[HSE06 hybrid DFT] NbMoN [P4/nmm], (100) surface, 10.8 Å film: calculated band gap = 0.00 eV
[r²SCAN+D3(BJ)] AgS2 [Fmmm], Hg substituting for Ag, 1 in 10: lattice constant a = 3.710 Å, lattice constant b = 10.55 Å, lattice constant c = 12.76 Å, mean distance from the doped site to its 4 nearest neighbours = 2.636 Å, change in volume per atom = 0.904 %
[HSE06 hybrid DFT] monoclinic In3Ga2Al3P8 [Pm, no. 6], thallium replacing indium (site 2 of 3), dopant: Tl, 8.33%: calculated widest gap near the Fermi level = 1.957 eV, calculated gap between filled and empty levels = 1.957 eV
[r2SCAN meta-GGA] Hf4AuSnN2 [P-6m2], (11-20) surface, 8.1 Å film: density of states within about 0.2 eV of the Fermi level = 0.451 states/eV per atom